First-principles data

crystal, symmetry, system, functional, result
TiAl, I41/amd, "(001) surface, 13.1 Å film", DFT-PBEsol, density of electronic states g(E) within roughly 0.2 eV on either side of the Fermi level 0.823 states/eV per atom
(100)-oriented MoV9 surface, C2/m, thickness t = 12.2 Å, DFT-PBEsol, density of electronic states g(E) within roughly 0.2 eV on either side of the Fermi level 1.719 states/eV per atom
(11-20)-oriented PdCo6 surface, R-3m, thickness t = 3.8 Å, DFT-PBEsol, density of electronic states g(E) within roughly 0.2 eV on either side of the Fermi level 1.387 states/eV per atom; spin polarization near EF -76.02 %; largest single-site spin moment (m_max) 1.983 Bohr magnetons
(0001)-oriented Fe surface, R-3m, thickness t = 3.9 Å, DFT-PBEsol, density of electronic states g(E) within roughly 0.2 eV on either side of the Fermi level 1.945 states/eV per atom